{"compound": "monoclinic ZrO2", "space_group": "P21/c", "system": "Cr on Zr's site, charge +1, spin 1/2, about C1 symmetry, nucleus: Zr with 7 O at 2.06 to 2.31 Å, 3.33 Å from the atom with the most spin", "method": "PBEsol on HSE06 geometries", "remark": "not checked against measurements", "quadrupole coupling eQVzz/h of ⁹¹Zr [MHz]": -32.6}